Simulation summary

helium–argon neutral-atom pair in isolation, lowest state found, E(AB) − E(A) − E(B) | scalar-relativistic PBE0 (remark: the same calculation in r2SCAN missed its lab check on noble gases' repulsion below 80 eV) | two-body interaction energy at 0.6 Å separation: 77.03 eV | two-body interaction energy at 0.7 Å separation: 50.03 eV | two-body interaction energy at 0.8 Å separation: 35.52 eV | two-body interaction energy at 0.9 Å separation: 26.55 eV | two-body interaction energy at 1 Å separation: 19.66 eV | two-body interaction energy at 1.1 Å separation: 14.52 eV
gaseous CuF(NH2)⁺, triplet, cation of: amidofluorocopper | PBE0-D3(BJ)//ωB97X-D3(BJ) (remark: the singlet is spin-contaminated, so the true gap is probably about twice this; a ground state's spin is unsure) | Eel(S = 0) − Eel(S = 1): 0.03 eV
Si(111) with one H on each top Si atom, etch step (*Si)3SiH + HF(g) + H2O(g) → (*Si)2SiHF + *SiH + H2O(g) (HF breaking the Si-Si back bond, with H2O as the proton's relay), 1.15 nm² surface cell | ωB97M-V//r²SCAN+rVV10 (remark: not checked against measurements) | co-adsorption energy of both molecules before reaction (negative if bound): -0.63 eV | reaction energy at infinite separation of both reactants and products: -0.33 eV | energy of reaction from the isolated reactants to the adsorbed products, without desorption: -0.53 eV | reaction energy of the product desorption step: 0.19 eV
anation of [Cr(H2O)6]³⁺ by H3SiO4⁻ in aqueous medium to yield [Cr(H3SiO4)(H2O)5]²⁺ and H2O, ligand, in any protonation state: silicate | r²SCAN-D4/SMD//B3LYP-D4 with 12 explicit outer waters (remark: the same calculation in ωB97M-V/SMD missed its lab check; the method's mean absolute error on like measurements is 1.9 log units) | log stability constant (log₁₀ K) at 25 °C: 4.4
the gas-phase dissociation SbCl2(NCO) → SbCl(NCO) + Cl | B2GP-PLYP-D3(BJ)//ωB97X-D3(BJ) (remark: not checked against measurements) | BDE at 0 K: 3.35 eV
barium–lanthanum neutral-atom pair in isolation, head-on impact, CM-frame energies, lowest electronic state obtained | scalar-relativistic PBE0 (remark: not checked against measurements) | distance of closest approach at 1 eV: 2.387 Å | distance of closest approach at 3 eV: 2.227 Å | distance of closest approach at 10 eV: 1.974 Å | distance of closest approach at 30 eV: 1.695 Å | distance of closest approach at 100 eV: 1.356 Å | distance of closest approach at 300 eV: 1.033 Å
the product complex of the gas-phase silylation RhCl(PF3)2 + Si2H6 → Rh(SiH3)(PF3)2 + SiH3Cl, singlet | PBE0-D3(BJ)//ωB97X-D3(BJ) (remark: not checked against measurements) | enthalpy minus the summed enthalpies of the isolated reactants, all at 298 K: -144.2 kJ/mol
neon–zinc neutral-atom pair in isolation, energy: CM frame, scattering: classical, potential: repulsive part, state: lowest found | scalar-relativistic CCSD(T) (remark: not checked against measurements) | momentum-transfer cross section at 100 eV: 2.67 Å² | momentum-transfer cross section at 300 eV: 1.55 Å² | momentum-transfer cross section at 1000 eV: 0.722 Å² | momentum-transfer cross section at 3000 eV: 0.331 Å²
gas-phase reaction IrCp(CO)(PH3) → IrCp(PH3) + CO | a collision-limit estimate on ωB97M(2)//PBE0-D3(BJ) (remark: not checked against measurements; a species has a lower, rearranged form) | upper-limit estimate of log10(k∞ / s⁻¹) at T = 200 °C: -15.0 | upper-limit estimate of log10(k∞ / s⁻¹) at T = 300 °C: -9.2 | upper-limit estimate of log10(k∞ / s⁻¹) at T = 400 °C: -5.1
clean TiN(100) vs. a-HfO2 with 6.7 OH/nm², initial uptake of MoO2Cl2 after the inhibitor butylphosphonic acid (100 Pa; a full layer wherever it stays), partial pressure of the precursor: 10 Pa | transition-state theory on r²SCAN+rVV10 (no better than guessing on published processes) (remark: this method missed its lab check on sticking probabilities; first steps on ideal surfaces, not a film's selectivity; one patch of a glass that a learned potential made; the limits are for a further step that takes 1 s or no time; this approach missed its lab check on selectivity; uptake on HfO2 is rough; uptake on TiN(100) is rough) | lower limit of lg(r_TiN(100)/r_HfO2) at 250 °C: -31.4 | lower limit of lg(r_TiN(100)/r_HfO2) at 400 °C: -27.6 | lower limit of lg(r_TiN(100)/r_HfO2) at 550 °C: -25.3 | log10(r_TiN(100)/r_HfO2) upper bound (250 °C): -19.2 | log10(r_TiN(100)/r_HfO2) upper bound (400 °C): -15.2 | log10(r_TiN(100)/r_HfO2) upper bound (550 °C): -12.7
amorphous InGaZnO4 (cooled at 270 K/ps), O atom (bonded to 2 In, 1 Ga and 1 Zn; 3.41 Å from the defect) at an O vacancy holding one H (charge +1; as H on metal; the missing O was bonded to 2 In and 2 Zn; nearest metals Zn at 1.8 Å, Zn at 1.8 Å, In at 2.6 Å, In at 2.7 Å and Ga at 2.8 Å) | HSE06 on r²SCAN geometries (remark: such values missed their lab check; a learned potential made the glass) | electric quadrupole coupling constant C_Q of the O-17 nucleus: -2.09 MHz
MgO in Fm-3m, Pd on Mg's site, in its lowest form at each charge | HSE (remark: the supercell may bias an open shell's anisotropy; not checked against measurements) | isotropic elastic dipole in charge state 0 (positive for lattice expansion): 5.7 eV
aqueous In-P scission with H2SO4 as the etching species (In(OH)2(H2O)-PH2 cluster for InP), route starting with metal binding of the new group, in 1 M pre-associated etchant with 3 extra explicit solvent waters | r²SCAN-D4/SMD//B3LYP-D4 (remark: this method missed its lab check; the change with temperature is unreliable; the metal has fewer neighbors than in many solids, so may react far more easily than its film; the metal may hold too few waters; ωB97M-V's barriers on metals are below measured ones) | log10 of the per-bond transition state theory rate in s⁻¹ at 80 °C with 1 M preformed etchant complex: 2.9 | log10 of the per-bond transition state theory rate in s⁻¹ at 160 °C with 1 M preformed etchant complex: 5.0
H at the (10-11)[1-210] symmetric tilt grain boundary in hcp Ru, one solute atom per 0.66 nm² | RPBE (remark: only its sign in r2SCAN was checked against measurements) | effect of solute on work of separation, per solute atom, Rice-Wang (positive = cohesion-enhancing, negative = embrittling), ground-state solute site on either fracture surface: -0.88 eV
fcc Au bicrystal boundary of Σ3 asymmetric tilt type, (55-1)∥(117), tilt axis [1-10] | PBEsol with spin–orbit coupling + Landauer transport (remark: the same calculation in r2SCAN missed its lab check) | areal resistance: 0.191 fΩ m² | mean electron reflection probability for incidence from the (55-1) grain: 15.3 % | mean electron reflection probability for incidence from the (117) grain: 13.6 % | Landauer conductance per unit cross-sectional area: 0.7565 ×10¹⁵ S/m²
a-Al2O3 (7.2 OH/nm²), reaction SiMe3(OMe) → SiMe3* + OMe* (SiMe3(OMe) = methoxytrimethylsilane), 1.11 nm² supercell | HSE06-D3(BJ)//r²SCAN+rVV10 (remark: r2SCAN+rVV10 missed its lab check on barriers; one patch of a glass that a learned potential made; the slab has a lower form) | activation barrier from the adsorbed state: 1.12 eV | transition-state energy relative to the separated reactants: -0.05 eV
reaction Mo(N(CH3)2)* → Mo* + N(CH3)2* on Mo/N-terminated β-Mo2N(001) | rev-vdW-DF2 (remark: this method puts whole depositions too far uphill) | reaction energy E_rxn, non-interacting separate adsorbates: 0.54 eV
crystalline SiGe (F-43m) containing 6.25 P_Si impurities per hundred Si sites (1.5×10²¹ cm⁻³), periodically doped ordered alloy, neutral impurities, r2SCAN cell parameters from before doping | r²SCAN (remark: not checked against measurements) | spin–orbit coupling (SOC) contribution to the Fermi level position above the conduction band bottom for rigid-band filling of the pure host to the same electron density: 0.000 eV
interstitial O near the interface of amorphous HfO2 on amorphous InGaZn4O7, 3.3 Å into the amorphous InGaZn4O7 from interface 1, bonded to 1 O + 2 Zn at charge 0, bonded to 1 Hf + 3 Zn at charge -2 | HSE (remark: one site in one model; shallow levels aren't counted; includes a wider rearrangement of the stack; the defect moves or rebonds away from this site; its depth differs with its charge) | thermodynamically stable charge state with EF at the valence band maximum of amorphous InGaZn4O7: 0.00 e | defect charge state with the Fermi level at the conduction band edge of amorphous InGaZn4O7: -2 e
amorphous indium gallium zinc oxide with an atomic ratio of In:Ga:Zn = 2:3:1, Zn atom (bonded to 4 O; 3.13 Å from the defect) at interstitial H (charge -1; as a hydroxyl; nearest metals Ga at 2.4 Å, In at 2.6 Å, Ga at 2.6 Å, In at 3.0 Å and Zn at 3.1 Å) | HSE06 on r²SCAN geometries (remark: such values missed their lab check; a learned potential made the glass; metals trap two of the electrons, and in HSE06 such forms are almost never as stable as charge +1) | QCC C_Q for Zn-67: 13.1 MHz
the 180° domain wall on (11-20) in wurtzite Ga0.817Sc0.183N, the armchair inversion boundary, one random arrangement of 240 sites | r²SCAN+rVV10 | average gallium bond length within a domain: 1.954 Å | average scandium bond length within a domain: 2.067 Å | d_mean(Ga) at the domain wall: 1.950 Å | d_mean(Sc) at the domain wall: 2.060 Å
elementary step CHNH* → CH* + NH* on the Ru/Si-terminated (110) surface of RuSi in the CsCl structure type | rev-vdW-DF2 | r(C···N) of the scissile bond in the transition structure: 1.92 Å | abs(ν_imag) at the TS, rigid slab: 573 cm^-1 | Bader charge on the adsorbate in the transition state (net): -1.76 e | ΔZPE‡ (forward): -0.07 eV
elementary step CH3Cl* → CH3* + Cl* on the Ni-terminated (100) surface of δ-Ni2Si (axes b < a < c) | r²SCAN+rVV10//rev-vdW-DF2 (remark: the same calculation in rev-vdW-DF2 missed its lab check) | forward barrier Ea,fwd, referenced to the adsorbed reactant: 0.72 eV | transition-state energy referenced to the vapor-phase reactant: -0.19 eV
2×1-reconstructed Si0.5Ge0.5(100) surface, one H per dimer atom, etch step (*Ge)2(*SiH)GeF + HF(g) + H2O(g) → (*Ge)2GeF2 + *SiH2 + H2O(g) (HF breaking the Ge-Si dimer bond, with H2O as the proton's relay), 1.22 nm² surface cell | HSE06-D3(BJ)//r²SCAN+rVV10 (remark: not checked against measurements; one random arrangement of the alloy) | co-adsorption energy of both molecules before reaction (negative if bound): -0.89 eV | reaction energy at infinite separation of both reactants and products: -0.62 eV | energy of reaction from the isolated reactants to the adsorbed products, without desorption: -0.89 eV | reaction energy of the product desorption step: 0.27 eV
monoclinic HfO2 in P21/c, C on O's site next to C on O's site, in its lowest form at each charge | r²SCAN (remark: its two charges lie on unlike sites or axes; not checked against measurements) | trap level Et − Ev (1+/0): 3.00 eV | pressure coefficient of the (+1/0) charge transition level with respect to the valence band edge: 39 meV/GPa | pressure coefficient of the (+1/0) transition level relative to the conduction band, as depth below the CBM: -33 meV/GPa
RhAl in Pm-3m, antisite disorder, long-range order parameter 0.51, where 1 is ordered and 0 random | GGA-PBEsol (remark: the lattice partly rebuilt itself on relaxing; a cell changed shape, which a film might not allow; not fully relaxed) | typical dNN(Al–Al): 2.68 Å | typical dNN(Al→Rh): 2.47 Å | typical dNN(Rh–Rh): 2.71 Å
a Si dangling bond (backed by three Si) near the interface of Al2O3 on Si(001), 0.6 Å into the Si from interface 2, the lower (001) face of Si against Al2O3 | HSE (remark: one site in one model; this method failed its lab check) | (+1/0) charge transition level above the Si VBM: 0.02 eV | (0/-1) charge transition level above the Si VBM: 0.76 eV
4H-SiC, diffusion of interstitial Mo, path: the lowest for long-range travel within one plane, charge +1 | r²SCAN (remark: a rival form or path lies close; the supercell may bias an open shell's anisotropy; not checked against measurements) | strain derivative of the migration barrier for biaxial strain in the (001) plane (tensile positive): -11 meV/% | min. dE_m/dε over orientations (uniaxial stress ∥ [100], tensile ε > 0): -57 meV/% | largest (most positive) strain coefficient of the migration energy among orientations, under uniaxial tension along [100]: 53 meV/%
a-SiO2 (4.1 OH/nm²), methoxo(methyl)bis(methylcyclopentadienyl)hafnium adsorbed on a full inhibitor layer of acetic acid (bound by AcOH + OH* → C2H3O2* + H2O; 3.4 per nm²), 1.45 nm² supercell | HSE06-D3(BJ)//r²SCAN+rVV10 (remark: not checked against measurements; one patch of a glass that a learned potential made; the slab has a lower form) | energy of molecular adsorption, with negative values meaning bound: -0.91 eV
Al2Sc intermetallic in Fd-3m, cubic, Sc monovacancy | r²SCAN + dilute-defect thermodynamics with r²SCAN vibrations (remark: this method missed its lab check on diffusion in compounds) | base-10 logarithm of the equilibrium number of defects per lattice site at 400 °C in the stoichiometric compound: -14.5 | log10 of the equilibrium defect concentration per lattice site at 400 °C with 0.2 at.% excess Al: -9.1 | log10 of the equilibrium defect concentration per lattice site at 400 °C with 0.2 at.% excess Sc: -20.0
a free-standing (011) film of 8 cation layers cut from monoclinic (P21/c) ZrO2, with 4 H2O taken up on each face per 38 Å² cell | LDA on r²SCAN+rVV10 geometries (remark: not checked against measurements) | total energy referenced to the bulk monoclinic (P21/c) crystal and isolated H2O molecules at T = 0 K: -291.6 meV per cation
CH2OH(ads) → CH2(ads) + OH(ads) on TaSi2(10-12) with Si termination | harmonic transition-state theory on RPBE//rev-vdW-DF2 | log10 k_fwd (s⁻¹) at 200 °C: 5.5 | log10 k_fwd (s⁻¹) at 300 °C: 6.9 | log10 k_fwd (s⁻¹) at 400 °C: 7.9